When Ni3InSnSe2 (R-3m) is calculated with DFT-PBEsol, the bulk modulus is 90 GPa.
When Zr₂Zn₃Al (Pmm2) is calculated with DFT (r2SCAN), the bulk modulus is 116 GPa.
When LiCa4B3N6 (Im-3m) is calculated with DFT (r2SCAN), the bulk modulus is 92 GPa.
We ran DFT (r2SCAN) on Y₃ThP₄ (Cmmm) and found that its bulk modulus is 97 GPa.